Calculated properties

Task: estimate the PBEsol result for La<sub>3</sub>AlO (P4/mmm).
Answer: E<sub>f</sub> -1.27 eV atom⁻¹

Task: estimate the N12 result for ScAlGe (P2<sub>1</sub>/m).
Answer: cell volume per atom 17.2 Å³ per atom